First-principles data

Crystal  Symmetry  Case  Method  Remark  Result
BaSn5Te6  C2/m  (010) facet, 13.6 Å film  r2SCAN+SOC  -  E_vac − E_CBM 4.33 eV
Y2PtTe  R3m  -  DFT (PBEsol)  -  bulk modulus B 74 GPa
Ru5CuAl6  C2/m  Pb substituting for Al (next to 6 Al, 2 Cu and 6 Ru), 1 in 12  AM05  doubtful: it includes the strain energy of another functional's geometry  substitution energy 2.81 eV
MnFe6Ga  P-6m2  neutral Fe vacancy (site 2 of 2), 24-atom cell, from the pure elements  r2SCAN meta-GGA  -  E_f 1.07 eV
Sc2In3  P4/m  neutral vacant In site (next to 4 In and 8 Sc), 30-atom cell, Sc-rich  DFT (PBEsol)  -  E_f 1.40 eV
BaSr2Ca3  P4/mmm  neutral Ba vacancy, 24-atom cell  DFT (PBEsol)  -  mean density of states in a window of roughly ±0.4 eV centred on EF 1.491 states/eV per atom
CaLa3Rh4Sn8  Cm  -  HSE06 hybrid DFT  -  mean density of states in a window of roughly ±0.4 eV centred on EF 0.323 states/eV per atom; energy of mixing ΔE_mix (reference states: CaRhSn2 and LaRhSn2, both in space group Cmcm) -0.348 meV/atom
Cs3IrH6  Fm-3m  (110) facet, 6.3 Å film  DFT (PBEsol)  -  calculated lowest direct bandgap 1.639 eV
ZrTi2MoN2  P2/m  neutral H at an interstitial site, 24-atom cell  HISS  -  mean density of states in a window of roughly ±0.4 eV centred on EF 0.286 states/eV per atom
Sr3GeO  Imma  -  vdW-DF-cx  doubtful: it includes the strain energy of another functional's geometry  E_f -1.56 eV atom⁻¹
TiMoSi3C5  P3m1  Bi substituting for Ti, 1 in 4  DFT (PBEsol)  -  mean density of states in a window of roughly ±0.4 eV centred on EF 0.327 states/eV per atom
Ta2Al3  -  (100) surface slab, about 9 Å thick, with Cu for the outermost Al  HSE06 hybrid DFT  -  calculated bandgap energy 0.00 eV